1. LaRuGe [P4/nmm]: DFT-r2SCAN mean density of states in a window of roughly ±0.2 eV centred on E_F 0.775 states/eV per atom